{"formula": "monoclinic SnWPt2S4Se4", "sg": "C2/m", "xc": "GAM", "remark": "doubtful: it includes the strain energy of another functional's geometry", "ΔH_mix relative to SnPtS2Se2 (P-3m1) and WPtS2Se2 (P-3m1) [meV/atom]": -17.04}